| formula | case | theory | remark | result |
|---|---|---|---|---|
| Y-substituted wurtzite AlN (8.33% cation-site substitution) | (0001) film, -3% epitaxial strain, one Al44Y4N48 SQS supercell, single-domain state | LDA | the same calculation in r2SCAN+rVV10 missed its lab check | piezoelectric constant d33,f of a clamped film (along its normal) 3.20 pm/V |
| Gd-substituted wurtzite AlN (16.7% cation-site substitution) | (0001) film, -2% epitaxial strain, one Al40Gd8N48 SQS supercell, single-domain state | r²SCAN | the same calculation in r2SCAN+rVV10 missed its lab check | piezoelectric constant d33,f of a clamped film (along its normal) 3.40 pm/V |
| Ge-alloyed polar Pca2₁ ZrO2 with Ge on 6.25% of cation sites | coherently strained (001) film, -3% biaxial, disorder represented by one Zr30Ge2O64 quasirandom cell, single ferroelectric domain, 1-axis long, 3-axis parallel to the fluorite-referenced polarization | r²SCAN | not checked against measurements | piezoelectric constant d33,f of a clamped film (along its normal) -1.72 pm/V |
| Hf0.5Zr0.5O2:Mg (Pca2₁, 3.12% cation-site substitution, 1.56% of O sites vacant for charge balance) | coherently strained (001) film, +1% biaxial, disorder represented by one Zr16Hf15MgO63 quasirandom cell, single ferroelectric domain, 1-axis long, 3-axis parallel to the fluorite-referenced polarization | r²SCAN | not checked against measurements | piezoelectric constant d33,f of a clamped film (along its normal) -4.20 pm/V |
| Hf0.5Zr0.5O2:Ca (Pca2₁, 6.25% cation-site substitution, 3.12% of O sites vacant for charge balance) | coherently strained (111) film, 0% biaxial, disorder represented by one Hf15Zr15Ca2O62 quasirandom cell, single ferroelectric domain, 1-axis long, 3-axis parallel to the fluorite-referenced polarization | PBEsol | not checked against measurements | piezoelectric constant d33,f of a clamped film (along its normal) -1.62 pm/V |
| La-substituted wurtzite AlN (33.3% cation-site substitution) | (0001) film, -1% epitaxial strain, one Al32La16N48 SQS supercell, single-domain state | PBEsol | the same calculation in r2SCAN+rVV10 missed its lab check | piezoelectric constant d33,f of a clamped film (along its normal) 4.76 pm/V |
| Mg-substituted wurtzite ZnO (16.7% cation-site substitution) | (0001) film, +2% epitaxial strain, one Zn40Mg8O48 SQS supercell, single-domain state | PBEsol | the same calculation in r2SCAN+rVV10 missed its lab check | piezoelectric constant d33,f of a clamped film (along its normal) 10.13 pm/V |
| wurtzite GaN with Sc on 50% of the cation sites | (0001) film at +2% biaxial strain, one quasi-random Ga24Sc24N48 cell, single domain | r²SCAN | the same calculation in r2SCAN+rVV10 missed its lab check | piezoelectric constant d33,f of a clamped film (along its normal) 28.28 pm/V |
| ZrO2:Er (Pca2₁, 6.25% cation-site substitution, 1.56% of O sites vacant for charge balance) | coherently strained (111) film, 0% biaxial, disorder represented by one Zr30Er2O63 quasirandom cell, single ferroelectric domain, 1-axis long, 3-axis parallel to the fluorite-referenced polarization | PBEsol | not checked against measurements | piezoelectric constant d33,f of a clamped film (along its normal) -1.55 pm/V |
| wurtzite Al0.75Sc0.25N with oxygen substituted on 6.25% of anion sites and a compensating cation-vacancy concentration of 2.08% of cation sites | (0001) film, 0% epitaxial strain, one Al35Sc12N45O3 SQS supercell, single-domain state | r2SCAN+rVV10 | this method missed its lab check | piezoelectric constant d33,f of a clamped film (along its normal) 8.18 pm/V |
| In-substituted wurtzite GaN (16.7% cation-site substitution) | (0001) film, -2% epitaxial strain, one Ga40In8N48 SQS supercell, single-domain state | r²SCAN | the same calculation in r2SCAN+rVV10 missed its lab check | piezoelectric constant d33,f of a clamped film (along its normal) 1.50 pm/V |
| polar orthorhombic (Pca21) ZrO2 with Ce on 6.25% of the cation sites | (001) film at +2% biaxial strain, one quasi-random Zr30Ce2O64 cell, single domain, axis 1 the long one and 3 along the polarization as counted from fluorite | PBEsol | not checked against measurements | piezoelectric constant d33,f of a clamped film (along its normal) -6.98 pm/V |
| wz-Al0.75Sc0.25N with Zr and compensating vacancies on 6.25% and 2.08% of the cation lattice sites, respectively | (0001) film, 0% epitaxial strain, one Al32Sc12Zr3N48 SQS supercell, single-domain state | r²SCAN | the same calculation in r2SCAN+rVV10 missed its lab check | piezoelectric constant d33,f of a clamped film (along its normal) 12.07 pm/V |
| Ce-alloyed polar Pca2₁ HfO2 with Ce on 6.25% of cation sites | coherently strained (001) film, +1% biaxial, disorder represented by one Hf30Ce2O64 quasirandom cell, single ferroelectric domain, 1-axis long, 3-axis parallel to the fluorite-referenced polarization | LDA | not checked against measurements | piezoelectric constant d33,f of a clamped film (along its normal) -4.89 pm/V |
| HfO2, polar orthorhombic Pca21 structure, O sublattice 3.12% vacant with no charge compensation | (111) film, ε_biaxial = -2%, Hf32O62 per cell, monodomain, long axis ∥ x_1, P (vs. fluorite) along +x_3 | LDA | not checked against measurements | piezoelectric constant d33,f of a clamped film (along its normal) -2.23 pm/V |
| AlN (wurtzite), Mg content 25% and Ta content 12.5% of cation sites | (0001) film, +1% epitaxial strain, one Al30Mg12Ta6N48 SQS supercell, single-domain state | LDA | the same calculation in r2SCAN+rVV10 missed its lab check | piezoelectric constant d33,f of a clamped film (along its normal) 14.77 pm/V |
| wz-Al0.75Sc0.25N with Hf and compensating vacancies on 6.25% and 2.08% of the cation lattice sites, respectively | (0001) film, -2% epitaxial strain, one Al32Sc12Hf3N48 SQS supercell, single-domain state | r²SCAN | the same calculation in r2SCAN+rVV10 missed its lab check | piezoelectric constant d33,f of a clamped film (along its normal) 8.63 pm/V |
| ZrO2:Zn (Pca2₁, 3.12% cation-site substitution, 1.56% of O sites vacant for charge balance) | coherently strained (001) film, -2% biaxial, disorder represented by one Zr31ZnO63 quasirandom cell, single ferroelectric domain, 1-axis long, 3-axis parallel to the fluorite-referenced polarization | r2SCAN+rVV10 | not checked against measurements; functionals disagree widely | piezoelectric constant d33,f of a clamped film (along its normal) -2.21 pm/V |
| HfO2:La (Pca2₁, 6.25% cation-site substitution, 1.56% of O sites vacant for charge balance) | coherently strained (001) film, -2% biaxial, disorder represented by one Hf30La2O63 quasirandom cell, single ferroelectric domain, 1-axis long, 3-axis parallel to the fluorite-referenced polarization | r2SCAN+rVV10 | not checked against measurements | piezoelectric constant d33,f of a clamped film (along its normal) -2.21 pm/V |
| wurtzite AlN with Lu on 16.7% of the cation sites | (0001) film at -1% biaxial strain, one quasi-random Al40Lu8N48 cell, single domain | PBEsol | the same calculation in r2SCAN+rVV10 missed its lab check | piezoelectric constant d33,f of a clamped film (along its normal) 5.75 pm/V |
| In-substituted wurtzite AlN (33.3% cation-site substitution) | (0001) film, +1% epitaxial strain, one Al32In16N48 SQS supercell, single-domain state | r²SCAN | the same calculation in r2SCAN+rVV10 missed its lab check | piezoelectric constant d33,f of a clamped film (along its normal) 4.62 pm/V |
| Hf0.5Zr0.5O2:La (Pca2₁, 6.25% cation-site substitution, 1.56% of O sites vacant for charge balance) | coherently strained (111) film, +3% biaxial, disorder represented by one Hf15Zr15La2O63 quasirandom cell, single ferroelectric domain, 1-axis long, 3-axis parallel to the fluorite-referenced polarization | r²SCAN | not checked against measurements; the polar phase is strongly distorted | piezoelectric constant d33,f of a clamped film (along its normal) 2.00 pm/V |
| ZrO2:La (Pca2₁, 6.25% cation-site substitution, 1.56% of O sites vacant for charge balance) | coherently strained (001) film, -1% biaxial, disorder represented by one Zr30La2O63 quasirandom cell, single ferroelectric domain, 1-axis long, 3-axis parallel to the fluorite-referenced polarization | r2SCAN+rVV10 | not checked against measurements | piezoelectric constant d33,f of a clamped film (along its normal) -3.94 pm/V |
| wurtzite ZnO | (0001) film at -3% biaxial strain, single domain | LDA | not checked against measurements; may be wrong, to judge by measurements | piezoelectric constant d33,f of a clamped film (along its normal) 3.31 pm/V |
| HfO2:Sc (Pca2₁, 12.5% cation-site substitution, 3.12% of O sites vacant for charge balance) | coherently strained (111) film, -2% biaxial, disorder represented by one Hf28Sc4O62 quasirandom cell, single ferroelectric domain, 1-axis long, 3-axis parallel to the fluorite-referenced polarization | r²SCAN | not checked against measurements | piezoelectric constant d33,f of a clamped film (along its normal) -3.71 pm/V |
| Hf0.5Zr0.5O2:Gd (Pca2₁, 6.25% cation-site substitution, 1.56% of O sites vacant for charge balance) | coherently strained (111) film, +1% biaxial, disorder represented by one Hf15Zr15Gd2O63 quasirandom cell, single ferroelectric domain, 1-axis long, 3-axis parallel to the fluorite-referenced polarization | r2SCAN+rVV10 | not checked against measurements | piezoelectric constant d33,f of a clamped film (along its normal) -1.62 pm/V |
| Ce-alloyed polar Pca2₁ HfO2 with Ce on 12.5% of cation sites | coherently strained (111) film, +2% biaxial, disorder represented by one Hf28Ce4O64 quasirandom cell, single ferroelectric domain, 1-axis long, 3-axis parallel to the fluorite-referenced polarization | LDA | not checked against measurements | piezoelectric constant d33,f of a clamped film (along its normal) -0.52 pm/V |
| Ga-substituted wurtzite Al0.75Sc0.25N (16.7% cation-site substitution) | (0001) film, 0% epitaxial strain, one Al28Sc12Ga8N48 SQS supercell, single-domain state | r²SCAN | the same calculation in r2SCAN+rVV10 missed its lab check | piezoelectric constant d33,f of a clamped film (along its normal) 7.44 pm/V |
| Hf0.5Zr0.5O2:Y (Pca2₁, 6.25% cation-site substitution, 1.56% of O sites vacant for charge balance) | coherently strained (111) film, -3% biaxial, disorder represented by one Hf15Zr15Y2O63 quasirandom cell, single ferroelectric domain, 1-axis long, 3-axis parallel to the fluorite-referenced polarization | r²SCAN | not checked against measurements | piezoelectric constant d33,f of a clamped film (along its normal) -5.26 pm/V |
| Al0.67Sc0.33N (wurtzite), Zn content 8.33% and Ti content 8.33% of cation sites | σ = 0, monodomain, single SQS configuration, Al24Sc16Ti4Zn4N48 | LDA | the same calculation in r2SCAN+rVV10 missed its lab check; functionals disagree widely | piezoelectric constant d33,f of a clamped film (along c) 34.00 pm/V |
| o-Hf0.5Zr0.5O2 (Pca2₁, polar) | coherently strained (011) film, +3% biaxial, disorder represented by one Hf16Zr16O64 quasirandom cell, single ferroelectric domain, 1-axis long, 3-axis parallel to the fluorite-referenced polarization | r2SCAN+rVV10 | not checked against measurements | piezoelectric constant d33,f of a clamped film (along its normal) -3.87 pm/V |
| polar orthorhombic (Pca21) HfO2 with Nd on 6.25% of the cation sites and compensating vacancies on 1.56% of the O sites | (001) film at +2% biaxial strain, one quasi-random Hf30Nd2O63 cell, single domain, axis 1 the long one and 3 along the polarization as counted from fluorite | PBEsol | not checked against measurements | piezoelectric constant d33,f of a clamped film (along its normal) -6.32 pm/V |